crystal & case & theory & remark & result \\
\hline
thermal atomic layer deposition of molybdenum on Mo(110) from alternating pulses of MoF$_{5}$ and AlH$_{3}$(N(CH$_{3}$)$_{3}$) & doses: 10 Pa for 2 s then 100 Pa for 10 s, with 5 s purges & a mean-field microkinetic model on r2SCAN+rVV10//rev-vdW-DF2 (worse than guessing on published processes) & this model missed its lab check; some by-products' volatility is assumed; saturation is unsure, as dense layers rebuild the surface; growth, with solid AlF3 favoured; the co-reactant alone keeps depositing its own metal & net growth per cycle (GPC) of Mo at 100 °C 0.89 atoms/nm² \\
Mo$_{3}$Si-on-Mo$_{3}$Si(110) thermal ALD (Si-terminated starting surface, Mo(C$_{6}$H$_{6}$)$_{2}$ pulse then Si$_{3}$H$_{8}$ pulse) & doses: 10 Pa for 2 s then 100 Pa for 10 s, with 5 s purges & a mean-field microkinetic model on rev-vdW-DF2 (worse than guessing on published processes) & this model missed its lab check; the model has no sink for the precursor's carbon, so any that stays limits growth; no growth of Mo3Si, with solid SiC favoured; that may be false, as this functional puts deposition too far uphill; not yet steady & net growth per cycle (GPC) of Mo at 200 °C 0.00 atoms/nm²; net growth per cycle (GPC) of Si at 200 °C 0.0094 atoms/nm² \\
thermal ALD of MoSi$_{2}$ on the Si-terminated (112) face of MoSi$_{2}$ in its tetragonal structure (Mo(PF$_{3}$)$_{6}$ pulse, then Si$_{2}$Cl$_{6}$ pulse, then H$_{2}$ pulse) & doses: 10 Pa for 2 s then 100 Pa for 10 s then 100 Pa for 10 s, with 5 s purges & a mean-field microkinetic model on r2SCAN+rVV10//rev-vdW-DF2 (worse than guessing on published processes) & this model missed its lab check; no growth of MoSi2; that may be false, as this functional puts deposition too far uphill & net growth per cycle (GPC) of Mo at 400 °C 0.00 atoms/nm²; net growth per cycle (GPC) of Si at 400 °C 0.00 atoms/nm² \\